Q: What does DFT-r2SCAN give for Al-doped Σ13 (510)[001] symmetric tilt grain boundary in fcc Cu (Cu substitutional site, 2.2 Å off the boundary plane, 1 solute/0.98 nm²) (remark: this method missed its lab check)?
A: The energy change on moving the solute from a substitutional site in bulk Cu to the segregation site is -0.01 eV.